| Compound | System | Functional | Remark | Result |
|---|---|---|---|---|
| aqueous-phase attack of the NH2O⁻ ion that cleaves the Si–N bond of Si(OH)3-N(SiH3)2 (a cluster representing silicon nitride) | 3 additional explicit water molecules, 1 M etchant, associative mechanism | ωB97M-V/C-PCM//B3LYP-D4 | this method missed its lab check | relative Gibbs energy of the pre-reactive complex (25 °C, separated reactants as zero) -39.7 kJ mol⁻¹; ΔG of TS1 for Si-O bond formation at 25 °C with respect to the separate reactants 10.5 kJ mol⁻¹; ΔG of the adduct intermediate with respect to the separate reactants at 25 °C -12.1 kJ mol⁻¹; Gibbs free energy change ΔG on going from the separated reactants to the second TS (Si–N scission) at 25 °C 35.1 kJ mol⁻¹; free energy of the product complex with respect to the isolated reactants at 25 °C -44.0 kJ mol⁻¹ |
| the aqueous oxidation of the Si-H bond of SiH(SiH3)2-H (a cluster model of silicon) by HO2⁻ | no further explicit waters, etchant at 1 mol/L | r²SCAN-D4/SMD//B3LYP-D4 | this method missed its lab check; with so few waters the separated reactants lie too high, so the etchant seems too reactive | relative Gibbs energy of the pre-reactive complex (25 °C, separated reactants as zero) 22.5 kJ mol⁻¹; free energy of the product complex with respect to the isolated reactants at 25 °C -431.2 kJ mol⁻¹ |
| Ge–Ge bond-breaking reaction between OH⁻ and GeH(GeH3)(SiH3)-GeH3, a cluster model for SiGe, in water | direct mechanism with no adduct intermediate, 3 additional explicit waters, etchant concentration 1 mol/L | ωB97M-V/C-PCM//B3LYP-D4 | this method missed its lab check | relative Gibbs energy of the pre-reactive complex (25 °C, separated reactants as zero) 37.5 kJ mol⁻¹; relative Gibbs free energy of transition state 1 at 25 °C (Ge–O bond making, Ge–Ge bond breaking and H transfer, separated reactants = 0) 84.1 kJ mol⁻¹; relative Gibbs energy ΔG of the intermediate (bond cleaved, incoming group bound to the central atom, 25 °C, separated reactants as zero) 84.1 kJ mol⁻¹; Gibbs free energy of the second transition state (H transfer) relative to the separated reactants at 25 °C 107.1 kJ mol⁻¹; free energy of the product complex with respect to the isolated reactants at 25 °C 49.0 kJ mol⁻¹ |
| aqueous-phase hydrolysis of the Ge-Si linkage by water in the Ge(GeH3)(SiH3)(OH)-SiH3 cluster representing SiGe | 3 additional explicit water molecules, pure water, direct pathway without an adduct | r²SCAN-D4/SMD//B3LYP-D4 | this method missed its lab check | relative Gibbs energy of the pre-reactive complex (25 °C, separated reactants as zero) 10.8 kJ mol⁻¹; Gibbs energy of activation Δ‡G at 25 °C referenced to the separated reactants (Ge–O bond making, Ge–Si bond breaking, hydrogen transfer) 161.8 kJ mol⁻¹; free energy of the product complex with respect to the isolated reactants at 25 °C 6.8 kJ mol⁻¹ |